Q: What does HSE06 on r2SCAN geometries give for an O atom (bonded to 1 In and 2 Ga; 2.47 Å from the defect) at an O vacancy (charge +2; the missing O was bonded to 1 In and 2 Ga; nearest metals Ga at 1.7 Å, Ga at 1.8 Å, In at 2.1 Å, Ga at 3.0 Å and Ga at 3.2 Å) in amorphous In-Ga oxide (In:Ga = 1:1) (remark: such values missed their lab check; a learned potential made the glass)?
A: The ¹⁷O QCC (C_Q) is 5.26 MHz.

Task: estimate the B2GP-PLYP-D3(BJ)//ωB97X-D3(BJ) result for the gas-phase dissociative electron attachment e⁻ + RuMe2 → RuMe + CH3⁻ (remark: not checked against measurements).
Answer: thermochemical threshold E_th(0 K) 2.34 eV

Q: What does optB88-vdW//rev-vdW-DF2 give for the reaction Mo((CH3)3CN)2(N(CH3)2)2(NH)* → Mo((CH3)3CN)2(N(CH3)2)2* + NH* on Mo/N-terminated β-Mo2N(001) (remark: the same calculation in rev-vdW-DF2 missed its lab check)?
A: The activation energy from the adsorbed reactant is 0.55 eV.

Task: estimate the HSE06 + Boltzmann transport with a constant relaxation time result for tetragonal NiLaBN (space group P4/nmm, no. 129) (r2SCAN structure) (remark: the same calculation in r2SCAN missed its lab check on Hall coefficients for a constant mean free path).
Answer: low-field Hall coefficient R_0 for H ∥ a at T = 295 K -1.73 ×10⁻¹⁰ m³/C, normal Hall coefficient at 295 K in a weak magnetic field parallel to c (negative for n-type conduction) -0.763 ×10⁻¹⁰ m³/C and low-field ordinary Hall constant at 295 K, averaged over field directions (positive if hole-like) -1.41 ×10⁻¹⁰ m³/C

Q: What does r2SCAN-D4//ωB97X-D3(BJ) give for the removal of CO from gaseous IrBr(CO)3 to leave IrBr(CO)2 (remark: not checked against measurements)?
A: The dissociation energy at 0 K is 1.61 eV.

Task: estimate the r²SCAN result for an O atom (neighbours Ga at 1.83 Å (which has 4 O), Zn at 1.91 Å (4 O), Zn at 1.97 Å (4 O); 2.53 Å from the defect) at an O vacancy (charge 0; the missing O was bonded to 2 In and 2 Zn; nearest metals In at 1.6 Å, In at 1.9 Å, Zn at 2.4 Å, Zn at 3.1 Å and Ga at 3.6 Å) in low-density a-InGaZnO4 (ρ = 5.53 g/cm³) (remark: such values missed their lab check; a learned potential made the glass).
Answer: ¹⁷O QCC (C_Q) 4.70 MHz and asymmetry η_Q of the quadrupole coupling tensor 0.22

Q: What does r2SCAN+rVV10 give for the band of the O-H stretch of hydrogen-bonded OH bonded to Si (the 2nd highest in wavenumber of 3 such; one mode per cell) at the reacting site before the step O-H* + O-SiMe2(NMe2)* → (O)2SiMe2* + HNMe2 (earlier: SiMe2(NMe2)2 binds at O-H and loses NMe2 as HNMe2) on SiO2 (amorphous, surface OH: 4.1 nm⁻²) (1.5 nm² cell) (remark: such values missed their lab check in r2SCAN+rVV10; one small patch, and a learned potential made the glass; rough for a hydrogen-bonded group)?
A: The anharmonic wavenumber ν̃_anh (Morse approximation) is 3205 cm^-1.

Task: estimate the scalar-relativistic CCSD(T) result for an isolated neutral Si–Pt atom pair (lowest electronic state found, relative to the separate atoms) (remark: not checked against measurements).
Answer: potential energy of interaction with the atoms 0.5 Å apart 1564.3 eV, potential energy of interaction with the atoms 0.6 Å apart 865.9 eV, potential energy of interaction with the atoms 0.7 Å apart 512.6 eV and potential energy of interaction with the atoms 0.8 Å apart 315.2 eV